Calculations on LiY4AgO8 (space group Cmmm) with r²SCAN yield a formation energy of -2.98 eV/atom. With r²SCAN, we obtain for Ti4Ni3Pd (space group R-3m) an interband ε2 (0.5 eV) of 111, an interband ε2 (0.75 eV) of 54, an interband ε2 (1 eV) of 31, an interband ε2 (1.25 eV) of 23, an interband ε2 (1.5 eV) of 16 and an interband ε2 (2 eV) of 11. Calculations on CaPdAu11 (space group C2/m) with r²SCAN yield a states at the Fermi level of 0.27 per eV per atom. With r2SCAN+rVV10, we obtain for Y2ScIn3Te6 (space group C2/m) a states at Fermi level with spin-orbit coupling of 0.06 per eV per atom. Calculations on Ba5Sn2 (space group C2/c) with r²SCAN yield a mean Bader charge (Ba) of 0.97 e and a mean Bader charge (Sn) of -2.24 e. With r²SCAN, we obtain for CaAu2Ga (space group R-3m) a formation energy of -0.59 eV/atom. With r²SCAN, we obtain for EuNiGe2 (space group Cmcm) an electrons per atom (filled shells, Ge 4s) of 1.3, a band centre from the Fermi level (filled shells, Ge 4s) of -8.83 eV, an electrons per atom (filled shells, Ge 4p) of 2.8 and a band centre from the Fermi level (filled shells, Ge 4p) of -3.07 eV. With r²SCAN, we obtain for Mn2Pd5Pt (space group Pbam) a mean Bader charge (Mn) of 1.00 e, a mean Bader charge (Pd) of -0.28 e and a mean Bader charge (Pt) of -0.61 e. With r2SCAN+U shifted to the HSE06 gap, we obtain for ZnV3(P2O7)2 (space group P21/c) a refractive index at long wavelengths of 1.78, an electronic permittivity of 3.15, a refractive index at 589 nm of 1.80, a birefringence at long wavelengths of 0.032, a birefringence at 589 nm of 0.040 and an onset of direct absorption at 1 per μm of 3.24 eV. With r²SCAN, we obtain for MgRh4In3 (space group I4/mmm) a mean Bader basin volume (Mg) of 5.3 Å³, a mean Bader basin volume (Rh) of 19.4 Å³ and a mean Bader basin volume (In) of 15.1 Å³. Calculations on SrAu2In3 (space group C2/m) with r²SCAN yield a volume of 24.7 Å³/atom. Calculations on BaCa2Ge4 (space group Immm) with r²SCAN yield an electrons per atom (filled shells, Ba 5p) of 6.0, a band centre from the Fermi level (filled shells, Ba 5p) of -13.77 eV, an electrons per atom (filled shells, Ge 4s) of 1.5, a band centre from the Fermi level (filled shells, Ge 4s) of -8.54 eV, an electrons per atom (filled shells, Ge 4p) of 3.4 and a band centre from the Fermi level (filled shells, Ge 4p) of -2.66 eV. With r²SCAN, we obtain for TbCo2In (space group Pmma) a nearest neighbours (Co–Co) of 2.43 Å, a nearest neighbours (Tb–Co) of 2.72 Å and a nearest neighbours (Co–In) of 2.80 Å. Calculations on Cs2BaCu2H6 (space group C2/m) with r2SCAN shifted to the HSE06 gap yield a refractive index at long wavelengths of 1.90, an electronic permittivity of 3.63, a refractive index at 589 nm of 2.02, a birefringence at long wavelengths of 0.064, a birefringence at 589 nm of 0.086 and an onset of direct absorption at 1 per μm of 2.66 eV. With r2SCAN+rVV10, we obtain for C12H22Au2Cl6F4P2 (space group C2/m) an elastic constant (C11) of 21.2 GPa, an elastic constant (C12) of 6.3 GPa, an elastic constant (C13) of 11.5 GPa, an elastic constant (C22) of 23.2 GPa, an elastic constant (C23) of 5.6 GPa and an elastic constant (C33) of 20.6 GPa. Calculations on C2H8Cl2CuN4 (space group C2/c) with r2SCAN+rVV10 yield a formation energy of -0.23 eV/atom.